Calculated properties

When Mg2SnSe4 (space group Fd-3m) (+0.8% (001) biaxial strain) is calculated with r2SCAN, the ρ_calc is 4.609 g/cc, the average nearest-neighbor distance is 2.608 Å, the distance from selenium to the closest atom in its first coordination shell is 2.574 Å, the longest Se bond length in the first coordination shell is 2.712 Å and the (001) out-of-plane strain is -0.985 %. We ran PBEsol on BeCu2GeS4 (space group I-4) (-1.5% (001) biaxial strain) and found that its V/N is 16.7 Å³ per atom. When Hf2CAs (space group P63/mmc) (+2% biaxial strain in the (0001) plane) is calculated with HSE06, the theoretical electronic band gap is 0.00 eV. We ran PBEsol on TiCuAu (space group P6/mmm) and found that its electronic density of states near the Fermi level (within about 0.4 eV) is 0.731 states/eV per atom. We ran MVS on ZrCuF6 (space group Fm-3m) (with the lattice vectors of ZrAuF6) and found that its spin polarization around the Fermi energy is -100 % and its largest atomic spin magnetic moment is 0.805 μ_B. When Li12As2BiP (space group Imm2) (-3.6% uniaxial strain along [010]) is calculated with PBEsol (remark: doubtful), the directional harmonic mean hole mass ⟨1/mh*⟩⁻¹ is 0.418 mₑ. When Ca2PdRh3Ge2P2 (space group C2) is calculated with PBEsol, the V/N is 16.6 Å³ per atom. When UFeSe3 (space group Cmcm) is calculated with SevenNet-0 (machine-learned potential), the V/N is 19.7 Å³ per atom. We ran HSEsol on Hg2CdTe3 (space group I4/mmm) (with the lattice vectors of Hg2ZnTe3) and found that its electronic density of states near the Fermi level (within about 0.2 eV) is 0.360 states/eV per atom. We ran PET-MAD-S 1.6 (machine-learned potential) on Ti3Ta2NbGe4 (space group Amm2) (+1% (001) biaxial strain) and found that its V/N is 16.3 Å³ per atom. When WZrSe3Te (space group P-3m1) is calculated with r²SCAN+rVV10, the V/N is 24.4 Å³ per atom. When RuCoO3 (space group R-3) is calculated with SevenNet-0 (machine-learned potential), the second-order elastic constant C11 is 148.3 GPa, the second-order elastic constant C12 is 144.7 GPa, the second-order elastic constant C13 is 123.4 GPa, the second-order elastic constant C33 is 176.3 GPa and the second-order elastic constant C44 is 38.40 GPa. When LaIrGa2 (space group Cmcm) is calculated with PET-OMat-S (machine-learned potential), the formation energy per atom is -0.72 eV per atom. We ran r2SCAN on CaMn2O5 (space group Pmmn) (+3% uniaxial deformation along [001]) and found that its V/N is 10.5 Å³ per atom. When MgGa2Te4 (space group I422) (pressurized to 4 GPa) is calculated with SevenNet-l3i5 (machine-learned potential), the V/N is 27.0 Å³ per atom. When Zr5TaSiC3 (space group P3m1) is calculated with PET-OMat-S (machine-learned potential) (remark: without LO-TO splitting), the top zone-centre optical mode is 580 cm-1.